First-principles data

- PoTeSe4 in No. 10, applied [100]–[010] shear of +1.8%: B3PW91 calculated E_gap 1.0 eV
- MgZn5S4Te2 in Cm: DFT-r2SCAN calculated E_gap 1.5 eV